Computed values

| crystal | space group | method | result |
|---|---|---|---|
| CH<sub>6</sub>GeI<sub>3</sub>N<sub>3</sub> | P2<sub>1</sub>/c | r²SCAN+rVV10 | nearest neighbours (N–H) 1.01 Å; nearest neighbours (C–N) 1.33 Å; nearest neighbours (Ge–I) 2.81 Å; nearest neighbours (H–I) 2.81 Å |
| Co4Ni8Cu | C2/m | r²SCAN | nearest neighbours (Co–Ni) 2.43 Å; nearest neighbours (Ni–Cu) 2.46 Å |
| EuUO<sub>4</sub> | R-3m | r²SCAN | nearest neighbours (U–O) 2.07 Å; nearest neighbours (Eu–O) 2.44 Å |
| Ti<sub>3</sub>CTe | Cmcm | r²SCAN | nearest neighbours (Ti–C) 2.11 Å; nearest neighbours (Ti–Te) 2.80 Å |